Pt3PdCoNiGe6 in Pm / DFT-HSE06 / V/N: 14.7 Å3/atom